{"compound": "alpha-Al2O3", "space_group": "R-3c", "system": "Ca on Al's site next to Hf on Al's site, charge +1, spin 1/2, about C1 symmetry, nucleus: O with 4 Al at 1.84 to 1.98 Å, 2.79 Å from the atom with the most spin", "method": "DD-PBE0 on HSE06 geometries", "¹⁷O A_iso [MHz]": -3.76, "anisotropic ¹⁷O hyperfine coupling constant b (A∥ = a + 2b) [MHz]": -3.85, "oxygen-17 quadrupole coupling constant (QCC) [MHz]": 2.19, "spin-up minus spin-down electron count in the atom's Voronoi cell [electrons]": 0.020}